We ran GGA-PBEsol on FrCsPtH₂ in I4mm and found that its E − E(P4/mmm ordering) is -0.359 meV/atom.
We ran N12 on V₃MoC₄ in I4/mmm (remark: doubtful: it includes the strain energy of another functional's geometry) and found that its E − E(P4/mmm ordering) is -8.189 meV/atom.